DFT results

We ran DFT-PBEsol on InGaSbAs (P3m1) and found that its formation enthalpy is -0.07 eV/atom. We ran PET-OMat-S (machine-learned potential) on TaVS8 (P422) and found that its formation enthalpy is -0.48 eV/atom. We ran rev-vdW-DF2 on Sb4SeTe5 (Cm) and found that its formation enthalpy is -0.11 eV/atom. When Ag5CuSn2 (Pmm2) is calculated with PET-OMat-S (machine-learned potential), the formation enthalpy is 0.01 eV/atom. When Au3Ag2Cu2In2 (P3m1) is calculated with revPBE (remark: doubtful: it includes the strain energy of another functional's geometry), the formation enthalpy is -0.01 eV/atom. When Pt3IrAl4 (R3) is calculated with PET-OMat-S (machine-learned potential), the formation enthalpy is -0.99 eV/atom. When ZnSnSi2O7 (C2) is calculated with DFT-PBEsol, the formation enthalpy is -2.27 eV/atom. When CaIn2Te4 (I-4) is calculated with SevenNet-l3i5+D3(BJ) (machine-learned potential), the formation enthalpy is -0.59 eV/atom. We ran SCAN on NbTaSi2 (P4/mmm) (remark: doubtful: it includes the strain energy of another functional's geometry) and found that its formation enthalpy is -0.07 eV/atom. When RbAlF4 (P4/mmm) is calculated with PET-MAD-S 1.6 (machine-learned potential), the formation enthalpy is -3.67 eV/atom. We ran PBE+D3(BJ) on NaS2 (I-42d) and found that its formation enthalpy is -0.74 eV/atom. Experimentally, it has a formation enthalpy of -49.2 kcal/mol (298 K). We ran MACE-MPA-0 (machine-learned potential) on HfTiTe4 (Cmmm) and found that its formation enthalpy is -0.64 eV/atom.